First-principles data

TiMg2SiO6 (#148), R-3 configuration, 0% heteroatomic pairs by DFT-r2SCAN => E_form -3.12 eV/atom